Calculated properties

Compound & Symmetry & Theory & Result \\
\hline
Cd1 H1 K2 Sb1 & P21/m & r²SCAN+rVV10 & K 3p electron count per atom (filled states) 6.0; K 3p-band center vs. VBM (occupied states) -14.74 eV; Cd 4d electron count per atom (filled states) 10; Cd 4d-band center vs. VBM (occupied states) -8.60 eV; Sb 5s electron count per atom (filled states) 1.8; Sb 5s-band center vs. VBM (occupied states) -8.34 eV \\
Ba3 S7 Sn2 & P21/c & r²SCAN+rVV10 & Ba 5p electron count per atom (filled states) 6.0; Ba 5p-band center vs. VBM (occupied states) -11.84 eV; Sn 5s electron count per atom (filled states) 1.2; Sn 5s-band center vs. VBM (occupied states) -8.08 eV; Sn 5p electron count per atom (filled states) 2.0; S 3p electron count per atom (filled states) 5.0 \\
RbVOF4 & P21/c & r2SCAN meta-GGA & Rb 4p electron count per atom (filled states) 6.0; Rb 4p-band center vs. VBM (occupied states) -6.54 eV; V 3d electron count per atom (filled states) 2.7; V 3d-band center vs. VBM (occupied states) -2.75 eV; O 2p electron count per atom (filled states) 4.5; O 2p-band center vs. VBM (occupied states) -1.05 eV \\
Au1 Cu3 Mg4 & P4/mmm & r2SCAN meta-GGA & Cu 3d electron count per atom (filled states) 9.9; centre of gravity of the occupied Cu 3d states with respect to the Fermi energy -3.12 eV; Au 5d electron count per atom (filled states) 9.8; centre of gravity of the occupied Au 5d states with respect to the Fermi energy -5.37 eV \\
Cl1 La1 Nb2 O7 Rb2 & P4/mmm & r2SCAN meta-GGA & Nb 4d electron count per atom (filled states) 2.5; Nb 4d-band center vs. VBM (occupied states) -3.84 eV; O 2p electron count per atom (filled states) 4.9; O 2p-band center vs. VBM (occupied states) -2.37 eV; Cl 3p electron count per atom (filled states) 5.8; Cl 3p-band center vs. VBM (occupied states) -0.56 eV \\
O12 Rh1 Sr4 Ti3 & C2/m & r2SCAN meta-GGA & Rh 4d electron count per atom (filled states) 6.9; centre of gravity of the occupied Rh 4d states with respect to the Fermi energy -3.61 eV; Ti 3d electron count per atom (filled states) 2.0; centre of gravity of the occupied Ti 3d states with respect to the Fermi energy -3.96 eV; O 2p electron count per atom (filled states) 5.0; centre of gravity of the occupied O 2p states with respect to the Fermi energy -3.03 eV \\
Bi1 Li1 Pb2 Te4 & P2/m & r²SCAN+rVV10 & Pb 6s electron count per atom (filled states) 1.9; Pb 6s-band center vs. VBM (occupied states) -7.76 eV; Pb 6p electron count per atom (filled states) 1.8; Bi 6s electron count per atom (filled states) 2.0; Bi 6s-band center vs. VBM (occupied states) -11.14 eV; Bi 6p electron count per atom (filled states) 2.5 \\
C5H6S4 & C2/c & r²SCAN+rVV10 & C 2p electron count per atom (filled states) 3.2; H 1s electron count per atom (filled states) 0.7; H 1s-band center vs. VBM (occupied states) -5.63 eV; S 3p electron count per atom (filled states) 4.1; S 3p-band center vs. VBM (occupied states) -3.17 eV \\
Al4 Ge2 Sr3 & P-62m & r2SCAN meta-GGA & Al 3p electron count per atom (filled states) 2.3; centre of gravity of the occupied Al 3p states with respect to the Fermi energy -2.97 eV; Ge 4s electron count per atom (filled states) 1.5; centre of gravity of the occupied Ge 4s states with respect to the Fermi energy -8.19 eV; Ge 4p electron count per atom (filled states) 3.5; centre of gravity of the occupied Ge 4p states with respect to the Fermi energy -2.00 eV \\
CrSiF6·4H2O & P21/c & r²SCAN+U+rVV10 & O 2p electron count per atom (filled states) 5.0; O 2p-band center vs. VBM (occupied states) -6.90 eV; F 2p electron count per atom (filled states) 5.6; F 2p-band center vs. VBM (occupied states) -6.47 eV \\
Ag3 Pt5 & C2/m & r2SCAN meta-GGA & Pt 5d electron count per atom (filled states) 9.0; centre of gravity of the occupied Pt 5d states with respect to the Fermi energy -2.92 eV; Ag 4d electron count per atom (filled states) 9.8; centre of gravity of the occupied Ag 4d states with respect to the Fermi energy -4.39 eV \\
Ir2 Rh1 Y3 & Cmmm & r2SCAN meta-GGA & Y 4d electron count per atom (filled states) 2.1; centre of gravity of the occupied Y 4d states with respect to the Fermi energy -2.77 eV; Rh 4d electron count per atom (filled states) 8.4; centre of gravity of the occupied Rh 4d states with respect to the Fermi energy -2.40 eV; Ir 5d electron count per atom (filled states) 8.1; centre of gravity of the occupied Ir 5d states with respect to the Fermi energy -2.59 eV \\
Bi3 Ge3 La10 & P-62m & r2SCAN meta-GGA & La 5d electron count per atom (filled states) 2.1; centre of gravity of the occupied La 5d states with respect to the Fermi energy -1.53 eV; La 4f electron count per atom (filled states) 0.1; centre of gravity of the occupied La 4f states with respect to the Fermi energy -1.30 eV; Ge 4s electron count per atom (filled states) 1.4; centre of gravity of the occupied Ge 4s states with respect to the Fermi energy -7.70 eV \\
Mn2 Rh3 Sn1 & Cmmm & r2SCAN meta-GGA & Mn 3d electron count per atom (filled states) 5.5; centre of gravity of the occupied Mn 3d states with respect to the Fermi energy -2.73 eV; Rh 4d electron count per atom (filled states) 8.5; centre of gravity of the occupied Rh 4d states with respect to the Fermi energy -2.61 eV; Sn 5s electron count per atom (filled states) 1.3; centre of gravity of the occupied Sn 5s states with respect to the Fermi energy -8.67 eV \\
Al1 Au1 Se2 & P42/m & r²SCAN+rVV10 & Au 5d electron count per atom (filled states) 9.6; Au 5d-band center vs. VBM (occupied states) -2.47 eV; Al 3p electron count per atom (filled states) 1.7; Se 4p electron count per atom (filled states) 4.5; Se 4p-band center vs. VBM (occupied states) -2.53 eV \\
Bi1 Ce1 O2 Y1 & I4mm & r2SCAN meta-GGA & Ce 5d electron count per atom (filled states) 1.5; centre of gravity of the occupied Ce 5d states with respect to the Fermi energy -4.57 eV; Ce 4f electron count per atom (filled states) 1.1; centre of gravity of the occupied Ce 4f states with respect to the Fermi energy -0.98 eV; Y 4d electron count per atom (filled states) 1.4; centre of gravity of the occupied Y 4d states with respect to the Fermi energy -4.48 eV \\